At the DFT-PBEsol level, CoPdNi2Si8 (Cm) (biaxial ε∥ = -0.8%, (010) plane) shows a density of states N(E) averaged over approximately EF ± 0.4 eV of 0.212 states/eV per atom, an elastic strain energy of 1.522 meV per atom and an average in-plane stress (tensile positive) of -2.214 GPa. According to optB88-vdW, Fe3Ni3Se8 (C2/m) has a density of states N(E) averaged over approximately EF ± 0.4 eV of 0.808 states/eV per atom, a spin polarization near the Fermi level of -20.30 % and a largest on-site spin moment of 0.906 μB. At the GFN1-xTB (tight binding) level, Mo3SnS8 (Pmm2) (+2.4% biaxial strain in the (010) plane) (remark: doubtful: it relaxed to a cell whose proportions differ from the given one's by over 8%) shows a density of states N(E) averaged over approximately EF ± 0.4 eV of 0.202 states/eV per atom, an elastic strain energy of 11.06 meV per atom and an average in-plane stress (tensile positive) of 3.921 GPa. According to DFT-PBEsol, MgAu2P (Cmcm) has a density of states N(E) averaged over approximately EF ± 0.4 eV of 0.257 states/eV per atom, a modulus of rigidity (Hill average) of 23.31 GPa, an isotropic Young's modulus in the Voigt–Reuss–Hill (VRH) scheme of 63.55 GPa, a Γ-point frequency of the computational cell's topmost phonon branch of 286.6 cm⁻¹, a Poisson's ratio νH in the Hill approximation of 0.363 and a longitudinal sound speed in the polycrystalline material of 3.227 km s⁻¹. At the DFT-PBEsol level, Ta3CN2 (Ima2) shows a density of states N(E) averaged over approximately EF ± 0.4 eV of 0.216 states/eV per atom and an energy relative to the Amm2 ordering of -5.351 meV per atom. According to PBE+D3, SnGeSe4 (P-3m1) (+4.5% shear deformation between [0001] and [1-100]) has a density of states N(E) averaged over approximately EF ± 0.4 eV of 0.275 states/eV per atom, an elastic strain energy of -0.921 meV per atom and a shearing stress of -0.031 GPa. At the DFT-r2SCAN level, CoAl5 (R-3c) (on the lattice of MoAl5) shows a density of states N(E) averaged over approximately EF ± 0.4 eV of 0.621 states/eV per atom. At the RPBE level, W2MoO9 (P4/mmm) shows a density of states N(E) averaged over approximately EF ± 0.4 eV of 0.121 states/eV per atom. At the rev-vdW-DF2 level, Hf2S2SeTe (Cm) (+0.75% shear deformation between [010] and [100]) shows a density of states N(E) averaged over approximately EF ± 0.4 eV of 0.185 states/eV per atom, an elastic strain energy of 0.063 meV per atom and a shearing stress of 0.110 GPa. According to DFT (LDA), La2TiNbO7 (Ama2) (remark: doubtful) has a density of states N(E) averaged over approximately EF ± 0.4 eV of 0.361 states/eV per atom and a spin polarization near the Fermi level of 48.39 %. At the PBE+D3(BJ) level, VW2NbS8 (Pmm2) (biaxial ε∥ = -1.5%, (010) plane) (remark: doubtful) shows a density of states N(E) averaged over approximately EF ± 0.4 eV of 0.443 states/eV per atom, a largest on-site spin moment of 0.001 μB and a spin polarization near the Fermi level of -1.50 %. At the DFT (LDA) level, Hf3VO8 (Amm2) (remark: doubtful) shows a density of states N(E) averaged over approximately EF ± 0.4 eV of 0.188 states/eV per atom and a spin polarization near the Fermi level of 96.22 %. According to DFT-PBEsol, HfMoCN (P-6) has a density of states N(E) averaged over approximately EF ± 0.4 eV of 0.314 states/eV per atom. At the DFT (LDA) level, LiNbO2 (lithium niobite) (P3m1) (at p = 6 GPa) shows a density of states N(E) averaged over approximately EF ± 0.4 eV of 0.265 states/eV per atom. At the DFT-PBEsol level, HAuO2 (Pa-3) shows a density of states N(E) averaged over approximately EF ± 0.4 eV of 0.335 states/eV per atom. At the DFT-PBE level, VHfTaC3 (P3m1) shows a density of states N(E) averaged over approximately EF ± 0.4 eV of 0.336 states/eV per atom.